Calculated properties

Compound & Space group & System & Theory & Result \\
\hline
NbMo2O6 & P42/mnm & (110) surface, slab: large & learned potential, on a structure that it relaxed and DFT didn't & machine-learning force field (MLFF) adsorption energy ΔE_ads of H at a geometry relaxed only with the MLFF -0.83 eV; machine-learning force field (MLFF) adsorption energy ΔE_ads of S at a geometry relaxed only with the MLFF -0.96 eV; ΔE_H* − ΔE_S* (ML potential, geometry relaxed by the same potential and not by DFT) 0.13 eV \\
Sc-Au-Al compound ScAu2Al & P6_3/mmc, #194 & (10-12) face, slab: large & learned potential, on a structure that it relaxed and DFT didn't & machine-learning force field (MLFF) adsorption energy ΔE_ads of H at a geometry relaxed only with the MLFF -0.42 eV; machine-learning force field (MLFF) adsorption energy ΔE_ads of S at a geometry relaxed only with the MLFF -2.94 eV; ΔE_H* − ΔE_S* (ML potential, geometry relaxed by the same potential and not by DFT) 2.51 eV \\
Ge1 Si1 Ti1(111) slab & Fdd2, #43 & slab: large & learned potential, on a structure that it relaxed and DFT didn't & machine-learning force field (MLFF) adsorption energy ΔE_ads of H at a geometry relaxed only with the MLFF -0.09 eV \\
Ti16N15 (titanium nitride) & P4/mmm, #123 & (001) face & learned potential, on a structure that it relaxed and DFT didn't & machine-learning force field (MLFF) adsorption energy ΔE_ads of H at a geometry relaxed only with the MLFF 0.24 eV; machine-learning force field (MLFF) adsorption energy ΔE_ads of N at a geometry relaxed only with the MLFF 1.49 eV; ΔE_H* − ΔE_N* (ML potential, geometry relaxed by the same potential and not by DFT) -1.25 eV \\
Hf2Zr4Ru5Pt2 & I4/mmm & (001) surface, slab: large & learned potential, on a structure that it relaxed and DFT didn't & machine-learning force field (MLFF) adsorption energy ΔE_ads of H at a geometry relaxed only with the MLFF -0.39 eV; E_ads of OH (MLIP energy and geometry, no DFT relaxation) -0.07 eV; MLIP-predicted ΔE_H* − ΔE_OH* on a structure relaxed with the MLIP only -0.32 eV \\
tetragonal dimanganese boride(001) slab & I4/mcm, #140 & slab: large & learned potential, on a structure that it relaxed and DFT didn't & machine-learning force field (MLFF) adsorption energy ΔE_ads of H at a geometry relaxed only with the MLFF -0.82 eV; machine-learning force field (MLFF) adsorption energy ΔE_ads of Cl at a geometry relaxed only with the MLFF -2.11 eV; ΔE_H* − ΔE_Cl* (ML potential, geometry relaxed by the same potential and not by DFT) 1.28 eV \\
MnAl2B (manganese aluminum boride) & Cmcm, #63 & (010) face, slab: large & learned potential, on a structure that it relaxed and DFT didn't & machine-learning force field (MLFF) adsorption energy ΔE_ads of H at a geometry relaxed only with the MLFF 0.08 eV \\
Ni-Pt-Zn compound NiPt6Zn2 & C2/m, #12 & (11-3) face, slab: large & learned potential, on a structure that it relaxed and DFT didn't & machine-learning force field (MLFF) adsorption energy ΔE_ads of H at a geometry relaxed only with the MLFF -0.60 eV; machine-learning force field (MLFF) adsorption energy ΔE_ads of O at a geometry relaxed only with the MLFF 0.74 eV; ΔE_H* − ΔE_O* (ML potential, geometry relaxed by the same potential and not by DFT) -1.34 eV \\
Zn35PtTe36 (zinc platinum telluride) & Pmm2, #25 & (100) face & learned potential, on a structure that it relaxed and DFT didn't & machine-learning force field (MLFF) adsorption energy ΔE_ads of H at a geometry relaxed only with the MLFF 0.01 eV \\
KBa3Cu8S8 (potassium barium copper sulfide) & Pm, #6 & (001) face & learned potential, on a structure that it relaxed and DFT didn't & machine-learning force field (MLFF) adsorption energy ΔE_ads of H at a geometry relaxed only with the MLFF 0.05 eV \\
Pd12Cu3Sb4 & P63/m & (12-30) surface, slab: large & learned potential, on a structure that it relaxed and DFT didn't & machine-learning force field (MLFF) adsorption energy ΔE_ads of H at a geometry relaxed only with the MLFF -0.61 eV; machine-learning force field (MLFF) adsorption energy ΔE_ads of S at a geometry relaxed only with the MLFF -1.91 eV; ΔE_H* − ΔE_S* (ML potential, geometry relaxed by the same potential and not by DFT) 1.30 eV \\
Ni6AuGe (nickel gold germanide) & P4/mmm, #123 & (112) face, slab: large & learned potential, on a structure that it relaxed and DFT didn't & machine-learning force field (MLFF) adsorption energy ΔE_ads of H at a geometry relaxed only with the MLFF -0.67 eV; machine-learning force field (MLFF) adsorption energy ΔE_ads of S at a geometry relaxed only with the MLFF -1.81 eV; machine-learning force field (MLFF) adsorption energy ΔE_ads of Cl at a geometry relaxed only with the MLFF -1.40 eV \\
Nb-Fe-Ni-Ga compound NbFe2Ni8Ga5 & P4/mmm, #123 & (110) face & learned potential, on a structure that it relaxed and DFT didn't & machine-learning force field (MLFF) adsorption energy ΔE_ads of H at a geometry relaxed only with the MLFF -0.73 eV; machine-learning force field (MLFF) adsorption energy ΔE_ads of N at a geometry relaxed only with the MLFF -0.71 eV; E_ads of NH2 (MLIP energy and geometry, no DFT relaxation) -0.94 eV \\
tungsten digermanide(001) slab & I4/mmm, #139 & slab: large & learned potential, on a structure that it relaxed and DFT didn't & machine-learning force field (MLFF) adsorption energy ΔE_ads of H at a geometry relaxed only with the MLFF -0.25 eV; E_ads of CO (MLIP energy and geometry, no DFT relaxation) -0.45 eV; MLIP-predicted ΔE_H* − ΔE_CO* on a structure relaxed with the MLIP only 0.20 eV \\
ZrWC2 (zirconium tungsten carbide) & R-3m, #166 & (10-14) face & learned potential, on a structure that it relaxed and DFT didn't & machine-learning force field (MLFF) adsorption energy ΔE_ads of H at a geometry relaxed only with the MLFF -0.01 eV; machine-learning force field (MLFF) adsorption energy ΔE_ads of N at a geometry relaxed only with the MLFF -0.02 eV; ΔE_H* − ΔE_N* (ML potential, geometry relaxed by the same potential and not by DFT) 0.01 eV \\
Cs-Pt-Cd compound CsPt2Cd3 & Cmcm, #63 & (100) face, slab: large & learned potential, on a structure that it relaxed and DFT didn't & machine-learning force field (MLFF) adsorption energy ΔE_ads of H at a geometry relaxed only with the MLFF -0.50 eV \\
niobium dioxide(001) slab & I4_1/amd, #141 & slab: large & learned potential, on a structure that it relaxed and DFT didn't & machine-learning force field (MLFF) adsorption energy ΔE_ads of H at a geometry relaxed only with the MLFF -0.05 eV \\
MoMn7Sb4 & P4mm & (001) surface, slab: large & learned potential, on a structure that it relaxed and DFT didn't & machine-learning force field (MLFF) adsorption energy ΔE_ads of H at a geometry relaxed only with the MLFF -0.23 eV; machine-learning force field (MLFF) adsorption energy ΔE_ads of N at a geometry relaxed only with the MLFF 0.40 eV; ΔE_H* − ΔE_N* (ML potential, geometry relaxed by the same potential and not by DFT) -0.63 eV \\
Hf-Zr-Ag compound HfZrAg2 & P4mm, #99 & (001) face, slab: large & learned potential, on a structure that it relaxed and DFT didn't & machine-learning force field (MLFF) adsorption energy ΔE_ads of H at a geometry relaxed only with the MLFF -0.19 eV; E_ads of OH (MLIP energy and geometry, no DFT relaxation) -0.82 eV; MLIP-predicted ΔE_H* − ΔE_OH* on a structure relaxed with the MLIP only 0.63 eV \\
Ta4FeCo3Ge4 (tantalum iron cobalt germanide) & P-43m, #215 & (111) face, slab: large & learned potential, on a structure that it relaxed and DFT didn't & machine-learning force field (MLFF) adsorption energy ΔE_ads of H at a geometry relaxed only with the MLFF -1.08 eV; machine-learning force field (MLFF) adsorption energy ΔE_ads of N at a geometry relaxed only with the MLFF -1.83 eV; ΔE_H* − ΔE_N* (ML potential, geometry relaxed by the same potential and not by DFT) 0.75 eV \\
ScAlTe & P4/nmm & (001) surface, slab: large & learned potential, on a structure that it relaxed and DFT didn't & machine-learning force field (MLFF) adsorption energy ΔE_ads of H at a geometry relaxed only with the MLFF -0.39 eV; machine-learning force field (MLFF) adsorption energy ΔE_ads of S at a geometry relaxed only with the MLFF -1.00 eV; ΔE_H* − ΔE_S* (ML potential, geometry relaxed by the same potential and not by DFT) 0.61 eV \\
Fe-Ir-Zn compound FeIr2Zn2 & I4/mmm, #139 & (001) face & learned potential, on a structure that it relaxed and DFT didn't & machine-learning force field (MLFF) adsorption energy ΔE_ads of H at a geometry relaxed only with the MLFF 0.05 eV \\
Ta-Ni-Cu compound TaNi2Cu & C2/m, #12 & (001) face & learned potential, on a structure that it relaxed and DFT didn't & machine-learning force field (MLFF) adsorption energy ΔE_ads of H at a geometry relaxed only with the MLFF -0.23 eV; E_ads of OH (MLIP energy and geometry, no DFT relaxation) -0.06 eV; MLIP-predicted ΔE_H* − ΔE_OH* on a structure relaxed with the MLIP only -0.17 eV \\
Co-Bi compound CoBi3 & P2_1/c, #14 & (010) face, slab: large & learned potential, on a structure that it relaxed and DFT didn't & machine-learning force field (MLFF) adsorption energy ΔE_ads of H at a geometry relaxed only with the MLFF 0.52 eV; machine-learning force field (MLFF) adsorption energy ΔE_ads of S at a geometry relaxed only with the MLFF 0.03 eV; ΔE_H* − ΔE_S* (ML potential, geometry relaxed by the same potential and not by DFT) 0.49 eV \\